Computed values

According to DFT-r2SCAN, an O atom (bonded to 2 In and 1 Ga; 3.05 Å from the defect) at an O vacancy holding one H (charge +1; as H on metal; the missing O was bonded to 2 In and 1 Zn; nearest metals In at 1.9 Å, In at 2.2 Å, Zn at 3.0 Å, Ga at 3.2 Å and In at 3.7 Å) in amorphous In-Ga-Zn oxide (In:Ga:Zn = 3:1:1) (remark: not checked against measurements; a learned potential made the glass; includes a lasting rearrangement of the glass; without the cell's charged background, about 0.2 eV higher per unit of positive charge; with the core hole its sign may differ) has an initial-state O 1s binding-energy shift (relative to its element's mean in the defect-free film) of 0.25 eV and an initial-state O 1s binding-energy shift (relative to the same atom without the defect) of -0.03 eV.

According to transition-state theory on r2SCAN+rVV10, the reaction Si-O + NH3 → Si-NH2 + H-O of one molecule with one Si-O bond in SiO2 in non-crystalline form (for one representative 1.63 Å Si–O bond, attacked Si coordinated by 4 O, leaving O by 2 Si, Si–O–Si angle 125°) (remark: not checked against measurements; a learned potential made the glass; rough, as the saddle's unstable mode wasn't resolved; no tunnelling or back reaction) has a log10 of the prefactor in s⁻¹ (including the zero-point term, 900 °C) of 11.3.

According to scalar-relativistic r2SCAN, the isolated neutral K–Ti diatomic system (lowest electronic state found, interaction energy divided by the bare nuclear Coulomb repulsion) (remark: not checked against measurements) has a screening function (0.5 Å apart) of 0.0736, a screening function (0.6 Å apart) of 0.0529 and a screening function (0.7 Å apart) of 0.0377.

At the LAK on r2SCAN geometries level, a Zn atom (bonded to 4 O at 1.92 to 2.08 Å) (the higher in coupling of 2 such) in amorphous Ga-Zn oxide (Ga:Zn = 5:1) (defect-free, quenched sample 2) (remark: such values missed their lab check; a learned potential made the glass) shows a quadrupole coupling C_Q of ⁶⁷Zn of 21.9 MHz.

According to optB88-vdW on rev-vdW-DF2 geometries, an ordered monolayer of the carboxylic acid C7H6O2 (R-COOH → RCOO* + H*, R = phenyl, H* on a surface anion) on bare monoclinic HfO2(001) substrate (surface density 3.79 molecules per nm², 2 in each cell) (remark: this kind of calculation missed its lab check; such changes were mostly too negative; includes a rearrangement of the surface) has a change in work function on coating (the step in the vacuum level, with no band bending) of -2.30 eV.

At the r2SCAN on HSE06 geometries level, a Sb atom occupying a N lattice site (Sb_N) in beta-trisilicon tetranitride (charge -3, spin 1/2, on the N site with 3 Si at a mean 1.74 Å, about C1 symmetry, nucleus: Si with 2 N at 1.78 to 1.79 Å, 1 Sb at 2.39 Å and 1 Si at 2.40 Å, 2.39 Å from the atom with the most spin) (remark: this charge is never the stable one) shows a net spin on the atom (in its Voronoi cell) of 0.052 electrons.

At the RPBE//rev-vdW-DF2 level, the reaction CoCl2* + SiH3* → CoCl* + SiH3Cl* on Co/Si-terminated CoSi(100) (remark: this method puts whole depositions too far uphill) shows a reaction energy (each species adsorbed separately) of 0.33 eV.

According to transition-state theory on RPBE with PBEsol's prefactor, a single Rh adatom on Rh(111) with Sb in a quarter of its top layer (remark: not checked against measurements; the added element's arrangement is assumed) has a rate per path of hopping in the easiest direction (25 °C) of 9.3e+09 s⁻¹ and a rate per path of hopping in the easiest direction (100 °C) of 2.7e+10 s⁻¹.

According to transition-state theory on rev-vdW-DF2//r2SCAN+rVV10, the reaction [C4H7O]* + Mo(cht)(CO)3 → [C4H7O]Mo(cht)(CO)2* + CO (Mo(cht)(CO)3 = tricarbonyl(cycloheptatriene)molybdenum) at a full inhibitor layer of butanal (bound by butanal → C4H7O* + ½ H2; 5.9 per nm²), less one molecule per cell, on clean Mo(110) (surface cell area 1.54 nm², p = 10 Pa) (remark: not checked against measurements; a spectator ligand has slipped on or left its metal; an unconfirmed saddle; with estimated vibrations) has a Arrhenius activation energy of the reaction from the adsorbed state (250 °C) of 2.85 eV, a log10 of the rate constant of the reaction from the adsorbed state in s⁻¹ (250 °C) of -17.8, a log10 of the reverse rate constant in s⁻¹ (250 °C) of -0.1 and a log10 of the reaction probability per collision (250 °C) of -31.6.

According to r2SCAN+rVV10, the reaction GeH3* → GeH2* + H* (decomposition of an adsorbed fragment; the group's H moves to a surface Ge atom that is three or more bonds from its site, and its Ge atom bonds to a surface Ge atom that is two bonds from its site) at the two atoms of one dimer (Ge-GeH3 and Ge-H) on otherwise clean Si(001)-2×1, with its top layer of Ge (2.36 nm² cell) has a H-Ge distance at the transition state (a bond that the reaction forms) of 1.65 Å, a Ge-Ge distance at the transition state (a bond that the reaction forms) of 3.27 Å, a Ge-H distance at the transition state (a bond that the reaction breaks) of 2.28 Å and a lower bound on the transition state's imaginary frequency of 255 cm-1.

At the transition-state theory on rev-vdW-DF2//r2SCAN+rVV10 level, the reaction O-H* + SnMe4 → O-SnMe3* + CH4 (first ligand exchange) on hydroxylated wurtzite ZnO(0001) with 5.6×10¹⁴ cm⁻² bridging OH groups (A = 1.08 nm² per surface cell) (remark: r2SCAN+rVV10 missed its lab check on barriers; the polar slab has an unscreened field) shows a log10 of the rate constant of crossing the barrier in s⁻¹ (from the adsorbed state, 100 °C) of 2.7, a log10 of the rate constant of crossing the barrier in s⁻¹ (from the adsorbed state, 200 °C) of 4.7, a log10 of the rate constant of crossing the barrier in s⁻¹ (from the adsorbed state, 300 °C) of 6.0 and a log10 of the rate constant of crossing the barrier in s⁻¹ (from the adsorbed state, 400 °C) of 6.9.

At the RPBE + transition-state theory with r2SCAN vibrations level, the Al vacancy on Al-terminated D023 Al3Zr(112) (without reconstruction, thermodynamically most stable termination) (remark: the same calculation in r2SCAN missed its lab check on pure metals' adatoms) shows a log10 of the defect's own diffusion coefficient in cm²/s at 300 °C (along [-110]) of -6.9, a log10 of the surface mass-transport diffusivity δD in cm³/s at 100 °C (along [-110], stoichiometric crystal) of -33.1, a log10 of the surface mass-transport diffusivity δD in cm³/s at 300 °C (along [-110], stoichiometric crystal) of -24.8 and a log10 of the surface mass-transport diffusivity δD in cm³/s at 400 °C (along [-110], stoichiometric crystal) of -22.5.

According to ωB97M-V//ωB97X-D3(BJ), gas-phase negative ion formation via e⁻ + VCl3(SH) → VCl2(SH) + Cl⁻ (remark: not checked against measurements; unsure, as CCSD(T) disagrees) has a thermochemical threshold energy at 0 K of -0.60 eV.

According to harmonic transition-state theory on RPBE//rev-vdW-DF2, AlH3(a) → AlH2(a) + H(a) on the Ni(111) facet (remark: a reactant or product has no intact minimum; further bonds break past the saddle) has a log10 of the forward rate constant in s⁻¹ (200 °C) of 13.0, a log10 of the forward rate constant in s⁻¹ (300 °C) of 13.1, a log10 of the forward rate constant in s⁻¹ (400 °C) of 13.1 and a log10 of the reaction probability per collision from the gas (300 °C) of 0.0.

At the DFT-r2SCAN level, the (201)[010] symmetric tilt grain boundary in rutile SnO2 (remark: not checked against measurements; may depend on the cell's size) shows a work of separation to the crystal's plain, relaxed faces of 1.60 J/m².

At the ωB97M-V//ωB97X-D3(BJ) level, the gas-phase dissociation Ti(NEtMe)4 → Ti(NEtMe)3 + NEtMe (remark: not checked against measurements) shows a bond dissociation energy at 0 K of 3.24 eV.

According to r2SCAN on HSE06 geometries, a complex of a N atom occupying a C lattice site and the F interstitial (N_C–F_i) in 4H-carborundum (space group P63mc) (4H polytype, charge +1, spin 1/2, on the quasi-cubic site of C, about Cs symmetry, nucleus: Si with 4 C at 1.87 to 1.88 Å, 3.94 Å from the atom with the most spin, mean of 2 alike) (remark: this charge is never the stable one) has a net spin on the atom (in its Voronoi cell) of 0.007 electrons.

At the r2SCAN-D4/SMD//B3LYP-D4 level, the aqueous cleavage of the Si-N bond of Si(OH)2-NH in the ring Si(OH)2NH(SiH2NH) (a cluster model of silicon nitride) by F⁻ (3 further explicit waters, etchant at 1 mol/L, associative path) (remark: this method missed its lab check) shows a Gibbs energy of the reactant complex relative to the separated reactants (25 °C) of 13.4 kJ/mol, a Gibbs energy of the first transition state relative to the separated reactants (Si-F forms, 25 °C) of 29.9 kJ/mol, a Gibbs energy of the intermediate relative to the separated reactants (adduct, 25 °C) of 6.4 kJ/mol, a Gibbs energy of the second transition state relative to the separated reactants (Si-N breaks and 2 H transfers, 25 °C) of 2.0 kJ/mol and a Gibbs energy of the product complex relative to the separated reactants (25 °C) of -79.2 kJ/mol.

According to DFT-PBEsol, wurtzite AlN with Sr on 12.5% of the cation sites and Sn on 12.5% of the cation sites (stress-free, one quasi-random Al36Sr6Sn6N48 cell, single domain) (remark: not checked against measurements) has a piezoelectric constant e33 of 1.18 C/m², a piezoelectric constant e31 of -0.54 C/m², a piezoelectric constant e15 of -0.39 C/m² and a piezoelectric constant e31,f of a clamped film of -0.97 C/m².

At the r2SCAN+rVV10 level, a Si dangling bond (backed by three O) near the interface of SiO2 on Si(001) (model 2) (2.6 Å into the amorphous SiO2 from interface 1, total charge 0, reaction: Si-H + HF → Si-F + H2) (remark: one path at one site in one model; not checked against measurements) shows a forward barrier of 1.51 eV, a reverse barrier of 2.78 eV and a reaction energy (final less initial state) of -1.28 eV.

At the LC-ωPBE-D3(BJ)/SMD//B3LYP-D4 level, H2F3⁻-mediated Si–O bond scission in the SiO2 model cluster Si(OSiH3)2F-OSiH3 in water (plus 3 explicit H2O, etchant conc. 1 M, proceeding associatively) (remark: this method missed its lab check; the change with temperature is unreliable) shows a log10 of the Eyring rate per bond in s⁻¹ (80 °C, 1 mol/L of etchant) of 3.1.

At the transition-state theory with Eckart tunneling on ωB97M-V//ωB97X-D3(BJ) level, the protolysis reaction TiBr4(g) + (CH3)2NNH2(g) → Ti(CH3N(CH3)NH)Br3(g) + HBr(g) (remark: this method missed its lab check on rates) shows a log10 of the rate constant in cm³ molecule⁻¹ s⁻¹ (100 °C, high-pressure limit) of -16.3, a log10 of the rate constant in cm³ molecule⁻¹ s⁻¹ (200 °C, high-pressure limit) of -16.1, a log10 of the rate constant in cm³ molecule⁻¹ s⁻¹ (300 °C, high-pressure limit) of -15.9 and a log10 of the rate constant in cm³ molecule⁻¹ s⁻¹ (400 °C, high-pressure limit) of -15.8.

According to r2SCAN + transition-state theory, oxygen vacancy in amorphous indium–gallium oxide (In:Ga atomic ratio 3:1) (180-atom supercell, sample 2) (remark: a learned potential made the glass; not checked against measurements) has an activation energy of the defect's diffusivity (charge +2, 100 to 400 °C) of 1.48 eV and a log10 of the diffusivity's Arrhenius prefactor in cm²/s (charge +2, 100 to 400 °C) of -1.5.

According to r2SCAN+rVV10//rev-vdW-DF2, the reaction CH2CHO* → CH2CO* + H* on Ir(111) (remark: the same calculation in rev-vdW-DF2 missed its lab check) has an activation barrier from the adsorbed reactant of 0.11 eV.